First-principles data

[PBE0-D3(BJ)] the gas-phase reaction ZnH(NMe2) → Zn(NMe2) + H: r(Zn-H), leaving ligand, reactant geometry = 1.502 Å, total Mayer-Wiberg bond order to the leaving ligand = 0.64, inverse compliance constant of the breaking bond = 239 N/m, QTAIM charge of the leaving ligand in the reactant = -0.32 e, non-ZPE-corrected dissociation energy to fragments in their unrelaxed geometries = 345 kJ mol⁻¹
[PBE0-D3(BJ)] gas-phase reaction ZnH → Zn + H: r(Zn-H), leaving ligand, reactant geometry = 1.599 Å, total Mayer-Wiberg bond order to the leaving ligand = 0.59, inverse compliance constant of the breaking bond = 145 N/m, QTAIM charge of the leaving ligand in the reactant = -0.32 e, non-ZPE-corrected dissociation energy to fragments in their unrelaxed geometries = 98 kJ mol⁻¹